First-principles data

Q: What does RPBE//r²SCAN+rVV10 give for the reaction YI* + F* + SiI4(g) → YI2* + SiFI3(g) at a top Y atom (originally bonded to 8 F) on YF3(010) (1.66 nm² cell) (remark: not checked against measurements)?
A: The ΔE_rxn for the ligand-uptake step is 0.07 eV.

Q: What does HSE06-D3(BJ)//r²SCAN+rVV10 give for the reaction YCl3* + PMe3(g) → YCl3(PMe3)* at a top Y atom (originally bonded to 5 O) on clean bixbyite Y₂O₃(111) (simulation cell with a 1.94 nm² cross-section parallel to the surface) (remark: not checked against measurements; a state may be metastable)?
A: The ΔE_rxn for the ligand-uptake step is -0.42 eV.